Formula, Space group, System, Functional, Remark, Result
TiNbCo2Al10, I4/mmm, -, HSE06, -, calculated energy gap 0.00 eV
HfMoN6Nb3Zr, Amm2, -, r2SCAN+SOC, -, calculated energy gap 0.00 eV
AlBaFGe, P4/nmm, "neutral barium self-interstitial (Ba_i), vs. pure elements, 32 atoms/cell", r2SCAN+rVV10, doubtful, energy of formation 3.31 eV
CoGeMgRu, F-43m, -, r2SCAN, -, a 5.914 Å; density 8.252 g/cm³; average nearest-neighbour interatomic distance 2.561 Å; shortest interatomic distance d_min 2.561 Å